DFT results

Ca₄Ag₂BiSbS₈ (space group C2/m, No. 12)
functional: HSE06
remark: doubtful: the cell and its end members may not have kept one structure
mixing energy relative to Ca₂AgBiS₄ and Ca₂AgSbS₄ in the P2/m structure: 0.672 meV per atom